Calculated properties

formula; symmetry; method; remark; result
MgCd2Se2S; Cmc2_1; r2SCAN and r2SCAN+rVV10; -; static dielectric constant ε0 8.3
TiRuIrGa; F-43m; r2SCAN + spin-orbit coupling; The undoped crystal's own electrons and holes change the coefficient by 10 μV/K or more up to 10¹⁹ per cm³ at 300 K, up to 10²⁰ at 600 K and up to 10²⁰ at 900 K, and the second set's often at heavier doping and lower temperature too. Those values hang on the gap, and on giving electrons and holes the same relaxation time. HSE06 gives these bands a gap of 0.52 eV; "relaxation-time-normalized electrical conductivity of the undoped crystal at 300 K 1.6 ×10¹⁸ per Ω m s; relaxation-time-normalized electrical conductivity of the undoped crystal at 600 K 6.6 ×10¹⁸ per Ω m s; relaxation-time-normalized electrical conductivity of the undoped crystal at 900 K 14 ×10¹⁸ per Ω m s"